GaSBr, sheet, +0.5% biaxial strain in its plane by DFT (PBEsol) → calculated band gap 1.49 eV
Sb2SeTe2, sheet by SevenNet-l3i5 (machine-learned potential) → mean in-plane Young's modulus of the sheet 33.32 N/m
hexagonal intermetallic HgPb (P-6m2, hexagonal) by DFT (PBEsol) → lowest optical phonon at the zone centre (negative if imaginary) 24.79 cm⁻¹
MnP-type FeP (Pnma), +1.12% shear strain between [010] and [001] by DFT (PBEsol) → mean distance to the nearest neighbour 2.215 Å, shortest distance from Fe to its first shell of neighbours 2.215 Å, longest distance from Fe to its first shell of neighbours 2.319 Å
defect chalcopyrite ZnIn2Te4, +1.6% biaxial strain in the (001) plane, other dimensions held by PET-MAD-S 1.6 (machine-learned potential) → energy relative to the unstrained cell 3.227 meV/atom, mean in-plane stress, positive in tension 0.911 GPa
hafnium sulfide (HfS2), atomically thin sheet, -1.5% biaxial strain in its plane by DFT (r2SCAN) → energy relative to the unstrained cell 6.838 meV/atom, mean in-plane stress, positive in tension -1.674 N/m
cubic intermetallic PtCd2 (Fm-3m, cubic) by DFT (PBE) → bulk modulus 81 GPa
TaTi2C3 (P-3m1) by DFT (PBEsol) → density of states within about 0.2 eV of the Fermi level 0.257 states/eV per atom, Drude plasma energy (mean over directions) 5.253 eV, Drude plasma energy (in the basal plane) 5.130 eV, Drude plasma energy (along c) 5.491 eV, resistivity times mean free path, ρλ (mean over directions) 11.88 10⁻¹⁶ Ω m², resistivity times mean free path, ρλ (in the basal plane) 12.53 10⁻¹⁶ Ω m²
hexagonal titanium niobium aluminum carbide (TiNbAlC) (P-6m2, hexagonal), -0.5% biaxial strain in the (0001) plane by DFT (PBE) → density of states within about 0.2 eV of the Fermi level 0.336 states/eV per atom
hexagonal intermetallic CoNi4Pd5 (P-6m2, hexagonal), on the lattice of CoNi4Cu5 by DFT (PBE) → net moment 0.60 μB per atom
rhombohedral lutetium gallium aluminum sulfide (LuGa2AlS6) (R3, rhombohedral) by DFT (PBEsol) → mean electron mass 0.22 electron masses
hexagonal sodium cadmium phosphide (NaCdP) (P63mc, hexagonal) by BLYP → volume 27.6 Å³ per atom
trigonal lanthanum lutetium aluminum oxide (La2LuAl3O9) (P-3m1, trigonal) by DFT (PBE) → energy of formation -3.19 eV per atom
trigonal InGa2N2As (P3m1, trigonal), at 6 GPa by DFT (PBEsol) → volume 14.7 Å³ per atom
monoclinic WMoS2Se2 (Pm, monoclinic), +1% biaxial strain in the (001) plane by PBE+D3(BJ) (remark: doubtful) → mean electron mass 0.57 electron masses
LiVOF3 (P21) by PBE+U → volume 12.5 Å³ per atom